clean Cu(111) surface versus an a-SiO2 surface with 4.1 OH groups per nm², initial uptake of HfCl4 after the inhibitor pyrrole (100 Pa; a full layer wherever it stays), precursor at 10 Pa by transition-state theory on optB88-vdW//r2SCAN+rVV10 (no better than guessing on published processes) (remark: r2SCAN+rVV10 missed its lab check on sticking probabilities; first steps on ideal surfaces, not a film's selectivity; one patch of a glass that a learned potential made; the limits are for a further step that takes 1 s or no time; the slab has a lower form; this approach missed its lab check on selectivity; uptake on Cu(111) is rough; uptake on SiO2 is rough) => log10 uptake-rate ratio, Cu(111) over SiO2, at 150 °C (lower bound) -8.1, log10 uptake-rate ratio, Cu(111) over SiO2, at 250 °C (lower bound) -9.6, log10 uptake-rate ratio, Cu(111) over SiO2, at 350 °C (lower bound) -10.5, upper bound on log10 of the uptake-rate ratio, Cu(111) to SiO2, at 150 °C 0.0, upper bound on log10 of the uptake-rate ratio, Cu(111) to SiO2, at 250 °C 0.0, upper bound on log10 of the uptake-rate ratio, Cu(111) to SiO2, at 350 °C 0.0